Simulation summary

crystal  case  method  remark  initial-state Zn 1s binding-energy shift (relative to its element's mean in the defect-free film) [eV]  initial-state Zn 1s binding-energy shift (relative to the same atom without the defect) [eV]
InGaZnO₄ (amorphous, low density, 5.53 g/cm³)  Zn atom (bonded to 4 O; 3.14 Å from the defect) at an O vacancy holding one H (charge -1; as H on metal; the missing O was bonded to 2 In and 1 Ga; nearest metals In at 1.9 Å, Ga at 1.9 Å, In at 2.1 Å, Zn at 3.9 Å and Zn at 3.9 Å)  r2SCAN  not checked against measurements; a learned potential made the glass; metals trap two of the electrons, and in HSE06 such forms are almost never as stable as charge +1; without the cell's charged background, about 0.2 eV higher per unit of positive charge; with the core hole its sign may differ  0.15  -0.09